DFT results

PBEsol gives CaMg9Co2 in P6/mmm a computed band gap of 0.00 eV.
PBEsol gives ordered Si2.5Ge0.5N4 in I-4, No. 82 a static relative permittivity of 9.9.
r2SCAN predicts that a S atom occupying a Br lattice site (SBr) in ordered KBr0.75Cl0.25 in Im-3m, No. 229 (1 in 12) has a net spin magnetisation per cell of 1 Bohr magnetons and a maximum local spin moment of 0.742 Bohr magnetons.
LDA predicts that a sheet of PbSnO2 in P4mm (2 layers) has an average electron effective mass of 0.39 m0.